{"formula": "La8Ti2Nb2W12O51", "sg": "P-3", "xc": "r2SCAN", "net spin moment [μB/atom]": 0.00}